crystal & symmetry & system & method & remark & result \\
\hline
TaW$_{6}$(10-10) surface & R-3 & film thickness 6.8 Å & r²SCAN & - & average distance from each atom to its closest neighbor 2.647 Å; slab thickness d between the centres of the outermost atoms 5.882 Å; minimum nearest-neighbour distance 2.541 Å \\
lutetium pyrosilicate(0 1 0) surface & P2$_{1}$/c & film thickness 5.3 Å & HSE06 & - & average distance from each atom to its closest neighbor 1.719 Å; slab thickness d between the centres of the outermost atoms 4.110 Å; minimum nearest-neighbour distance 1.611 Å \\
UFeAs$_{2}$(1 0 0) surface & P4/nmm & film thickness 5.9 Å & PBEsol & - & average distance from each atom to its closest neighbor 2.519 Å; slab thickness d between the centres of the outermost atoms 4.217 Å; minimum nearest-neighbour distance 2.284 Å \\
GaAlGe & - & thin (110)-oriented layer, about 11 Å thick, orientation given in the ordered crystal's axes, with indium in place of the outermost aluminum & PBEsol & - & average distance from each atom to its closest neighbor 2.670 Å; out-of-plane distance between the outermost atoms 9.640 Å; shortest interatomic distance between a substituted site and the remainder of the film 2.809 Å \\
RuNi$_{4}$Al$_{5}$(1 1 0) surface & P4/m & film thickness 13.6 Å & PBEsol & - & average distance from each atom to its closest neighbor 2.444 Å; slab thickness d between the centres of the outermost atoms 12.46 Å; minimum nearest-neighbour distance 2.350 Å \\
BaCaGa(1 0 1) surface & P4/nmm & film thickness 17.2 Å & PBEsol & - & average distance from each atom to its closest neighbor 3.174 Å; slab thickness d between the centres of the outermost atoms 15.64 Å; minimum nearest-neighbour distance 3.017 Å \\
CsSnSe3 & P-1 & (100) surface, 11.8 Å film & r²SCAN & - & average distance from each atom to its closest neighbor 2.725 Å; slab thickness d between the centres of the outermost atoms 9.905 Å; minimum nearest-neighbour distance 2.398 Å \\
CaPtPdGa$_{5}$(0 1 0) surface & Imm2 & film thickness 11.0 Å & r²SCAN & - & average distance from each atom to its closest neighbor 2.582 Å; slab thickness d between the centres of the outermost atoms 10.12 Å; minimum nearest-neighbour distance 2.413 Å \\
Rh$_{6}$CuAl$_{5}$(0 1 0) surface & Cmmm & film thickness 18.8 Å & r²SCAN & - & average distance from each atom to its closest neighbor 2.539 Å; slab thickness d between the centres of the outermost atoms 16.90 Å; minimum nearest-neighbour distance 2.505 Å \\
LaBiO$_{4}$ & - & thin (001)-oriented layer, about 10 Å thick, orientation given in the ordered crystal's axes, with sulfur in place of the outermost oxygen & PBEsol & - & average distance from each atom to its closest neighbor 2.168 Å; out-of-plane distance between the outermost atoms 10.89 Å; shortest interatomic distance between a substituted site and the remainder of the film 2.436 Å \\
Li$_{4}$SeO$_{5}$(0 0 1) surface & C2/c & film thickness 7.8 Å & HSE06 & - & average distance from each atom to its closest neighbor 1.790 Å; slab thickness d between the centres of the outermost atoms 6.450 Å; minimum nearest-neighbour distance 1.679 Å \\
Cu$_{7}$Zn$_{2}$Ga$_{2}$(0 1 0) surface & Imm2 & film thickness 16.2 Å & r²SCAN & - & average distance from each atom to its closest neighbor 2.462 Å; slab thickness d between the centres of the outermost atoms 15.42 Å; minimum nearest-neighbour distance 2.410 Å \\
C40 titanium disilicide(0001) surface & - & film thickness 4.4 Å & r²SCAN & - & average distance from each atom to its closest neighbor 2.477 Å; slab thickness d between the centres of the outermost atoms 2.225 Å; minimum nearest-neighbour distance 2.448 Å \\
Al$_{2}$PSb(1 1 0) surface & I-42d & film thickness 4.1 Å & HSE06 & - & average distance from each atom to its closest neighbor 2.377 Å; slab thickness d between the centres of the outermost atoms 2.986 Å; minimum nearest-neighbour distance 2.291 Å \\
Bi2InS4I & C2/m & (010) surface, 5.9 Å film & HSE06 & - & average distance from each atom to its closest neighbor 2.604 Å; slab thickness d between the centres of the outermost atoms 4.271 Å; minimum nearest-neighbour distance 2.307 Å \\
PdCu$_{3}$(10-10) surface & P6$_{3}$/mmc & film thickness 9.0 Å & r²SCAN & - & average distance from each atom to its closest neighbor 2.506 Å; slab thickness d between the centres of the outermost atoms 7.322 Å; minimum nearest-neighbour distance 2.456 Å \\
PtPd$_{4}$Ni$_{4}$(1 0 0) surface & I4/mmm & film thickness 8.0 Å & PBEsol & - & average distance from each atom to its closest neighbor 2.498 Å; slab thickness d between the centres of the outermost atoms 6.699 Å; minimum nearest-neighbour distance 2.433 Å \\
Pt$_{3}$Pd(10-10) surface & P6$_{3}$/mmc & film thickness 9.4 Å & r²SCAN & - & average distance from each atom to its closest neighbor 2.690 Å; slab thickness d between the centres of the outermost atoms 7.155 Å; minimum nearest-neighbour distance 2.667 Å \\
CdHg$_{2}$SeTe$_{2}$(0 1 0) surface & Cmc2$_{1}$ & film thickness 7.8 Å & r²SCAN & - & average distance from each atom to its closest neighbor 2.678 Å; slab thickness d between the centres of the outermost atoms 5.799 Å; minimum nearest-neighbour distance 2.552 Å \\
Mg$_{5}$In$_{2}$Ga(1 0 0) surface & I4/mmm & film thickness 8.9 Å & r²SCAN & - & average distance from each atom to its closest neighbor 2.948 Å; slab thickness d between the centres of the outermost atoms 7.388 Å; minimum nearest-neighbour distance 2.807 Å \\
V$_{4}$Ru$_{3}$Co(1 1 0) surface & P4/mmm & film thickness 8.4 Å & r²SCAN & doubtful & average distance from each atom to its closest neighbor 2.478 Å; slab thickness d between the centres of the outermost atoms 6.538 Å; minimum nearest-neighbour distance 2.390 Å \\
Nb$_{2}$RuCo$_{3}$(10-10) surface & P6$_{3}$/mmc & film thickness 8.2 Å & r²SCAN & - & average distance from each atom to its closest neighbor 2.454 Å; slab thickness d between the centres of the outermost atoms 6.871 Å; minimum nearest-neighbour distance 2.180 Å \\
FeSeS(0 1 0) surface & P2$_{1}$/c & film thickness 13.8 Å & HSE06 & - & average distance from each atom to its closest neighbor 2.259 Å; slab thickness d between the centres of the outermost atoms 12.73 Å; minimum nearest-neighbour distance 2.209 Å \\
In2Ga2S3Se & Cm & sheet, 2 layers & r²SCAN+D3(BJ) & - & average distance from each atom to its closest neighbor 2.387 Å; out-of-plane distance between the outermost atoms 13.12 Å; average layer spacing d$_{avg}$ 8.089 Å \\
Mg$_{2}$CdTe$_{3}$(0 1 0) surface & Cc & film thickness 13.7 Å & HSE06 & - & average distance from each atom to its closest neighbor 2.770 Å; slab thickness d between the centres of the outermost atoms 11.83 Å; minimum nearest-neighbour distance 2.729 Å \\
FeIr2Pd & R3m & (11-20) surface, 8.1 Å film & PBEsol & - & average distance from each atom to its closest neighbor 2.536 Å; slab thickness d between the centres of the outermost atoms 6.874 Å; minimum nearest-neighbour distance 2.427 Å \\
Sc$_{4}$IrCu$_{2}$In(11-20) surface & R-3m & film thickness 4.6 Å & r²SCAN & - & average distance from each atom to its closest neighbor 2.666 Å; slab thickness d between the centres of the outermost atoms 2.787 Å; minimum nearest-neighbour distance 2.589 Å \\
MnAu$_{4}$Ag(1 0 1) surface & P4/mmm & film thickness 12.5 Å & r²SCAN & not the ground state & average distance from each atom to its closest neighbor 2.779 Å; slab thickness d between the centres of the outermost atoms 11.51 Å; minimum nearest-neighbour distance 2.645 Å \\
Ca$_{8}$Y(0 0 1) surface & I4/mmm & film thickness 8.2 Å & r²SCAN & - & average distance from each atom to its closest neighbor 3.750 Å; slab thickness d between the centres of the outermost atoms 5.514 Å; minimum nearest-neighbour distance 3.540 Å \\
Ti$_{2}$PdN(11-20) surface & R-3m & film thickness 5.9 Å & r²SCAN & - & average distance from each atom to its closest neighbor 2.153 Å; slab thickness d between the centres of the outermost atoms 4.370 Å; minimum nearest-neighbour distance 1.921 Å \\
W4Mo3 & C2/m & (001) surface, 5.2 Å film & r²SCAN & - & average distance from each atom to its closest neighbor 2.571 Å; slab thickness d between the centres of the outermost atoms 4.122 Å; minimum nearest-neighbour distance 2.563 Å \\
TaAsTe(0 0 1) surface & Immm & film thickness 12.9 Å & r²SCAN & - & average distance from each atom to its closest neighbor 2.763 Å; slab thickness d between the centres of the outermost atoms 11.88 Å; minimum nearest-neighbour distance 2.640 Å \\